r²SCAN+D3(BJ)+SOC predicts that Sn incorporated on the Ta sublattice (7-fold site) in Ta3B4 [Immm] (substituted fraction x = 1/15) has a DOS within ~0.4 eV of E_F of 0.257 states/eV per atom.